Within GGA-PBEsol, magnesium substituting for lutetium in scheelite-type LuPO4 (1 in every 4 substituted) is found to have a net spin moment of the cell of 1 μB and a largest spin moment on one atom of 0.075 μB.
A neutral barium vacancy (12-fold site) in Ba3Ru2O7 [I4/mmm] (24 atoms/cell) was studied in GGA-PBEsol, where its density of states within about 0.4 eV of the Fermi level equals 0.555 states/eV per atom, its spin polarisation near the Fermi level equals 16.17 % and its largest spin moment on one atom equals 0.788 μB.